Calculated properties

crystal, symmetry, case, theory, remark, result
InGaZnO4 (IGZO), #10, "N_O–V_O, -1 charge state, on one oxygen site bonded to 2 Ga at 1.88–2.15 Å and 2 Zn at 1.97 Å and another bonded to 2 Ga at 1.90 Å and 2 Zn at 1.99–2.34 Å, gallium and zinc arranged in rows", r²SCAN, "such values missed their lab check, which had only other elements", "initial-state shift in Zn 2p core-electron binding energy (ΔCEBE) from its perfect-crystal value, for a single atom 1.5 Å from the defect center 0.14 eV; initial-state shift in Ga 2p core-electron binding energy (ΔCEBE) from its perfect-crystal value, for a single atom 1.7 Å from the defect center -0.57 eV; initial-state shift in Ga 2p core-electron binding energy (ΔCEBE) from its perfect-crystal value, for a single atom 2.5 Å from the defect center -0.31 eV; initial-state shift in Zn 2p core-electron binding energy (ΔCEBE) from its perfect-crystal value, for a single atom 2.6 Å from the defect center 0.42 eV; initial-state shift in Ga 2p core-electron binding energy (ΔCEBE) from its perfect-crystal value, for a single atom 2.8 Å from the defect center -0.52 eV; initial-state shift in Zn 2p core-electron binding energy (ΔCEBE) from its perfect-crystal value, for a single atom 2.8 Å from the defect center -0.38 eV"
wurtzite ZnO, P63mc, "Cu on Zn's site next to interstitial H, charge 0", r²SCAN, "such values missed their lab check, which had only other elements", "initial-state shift in Zn 2p core-electron binding energy (ΔCEBE) from its perfect-crystal value, for a single atom 3.0 Å from the defect center 0.27 eV; initial-state E_B(defective) − E_B(pristine) for Zn 2p, averaged over 2 atoms 3.1 Å from the defect center 0.02 eV; initial-state E_B(defective) − E_B(pristine) for Zn 2p, averaged over 2 atoms 3.2 Å from the defect center 0.25 eV; initial-state shift in Zn 2p core-electron binding energy (ΔCEBE) from its perfect-crystal value, for a single atom 3.3 Å from the defect center -0.08 eV; initial-state E_B(defective) − E_B(pristine) for Zn 2p, averaged over 2 atoms 3.4 Å from the defect center -0.13 eV; initial-state E_B(defective) − E_B(pristine) for Zn 2p, averaged over 2 atoms 3.5 Å from the defect center 0.09 eV"